First-principles data

Calculations on acetic acid adsorbed on bare Ru(10-10) (coverage 1.09 per nm², intact) with r2SCAN+rVV10 yield a surface distortion energy of 0.12 eV, a deformation energy of the adsorbate of 1.24 eV, an adsorbate-surface interaction energy E_int at the adsorbed geometry of -2.70 eV and a nonlocal dispersion component of E_ads of -0.41 eV. Calculations on NO adsorbed on α-cristobalite SiO2(101) with 4.9 Si-CH3 per nm² (coverage 0.61 × 10¹⁴ cm⁻², molecular state) with r2SCAN+rVV10 (remark: at best metastable, as a reacted form is lower in r2SCAN+rVV10) yield a surface distortion energy of 0.00 eV, a deformation energy of the adsorbate of 0.00 eV, an adsorbate-surface interaction energy E_int at the adsorbed geometry of -0.16 eV, a nonlocal dispersion component of E_ads of -0.10 eV, a ZPE change on adsorption of 0.02 eV and a highest adsorbate harmonic frequency of 1948 cm⁻¹. With r2SCAN+rVV10, we obtain for WF6 adsorbed on fluorinated α-Al2O3(1-102) with 8.2 terminal F and 8.2 bridging F per nm² (coverage 0.82 × 10¹⁴ cm⁻², molecular state) (remark: the surface is metastable, as it has a lower form; a bond of the surface opens) a surface distortion energy of 0.76 eV, a deformation energy of the adsorbate of 0.42 eV, an adsorbate-surface interaction energy E_int at the adsorbed geometry of -2.17 eV and a nonlocal dispersion component of E_ads of -0.26 eV. Calculations on CHF3 adsorbed on bare Si0.5Ge0.5(100), with buckled dimers (p(2×2)) (coverage 0.82 per nm², intact) with r2SCAN+rVV10 (remark: one random arrangement of the alloy) yield a surface distortion energy of 0.00 eV, a deformation energy of the adsorbate of 0.00 eV, an adsorbate-surface interaction energy E_int at the adsorbed geometry of -0.27 eV, a nonlocal dispersion component of E_ads of -0.15 eV, a ZPE change on adsorption of 0.01 eV and a highest adsorbate harmonic frequency of 3114 cm⁻¹.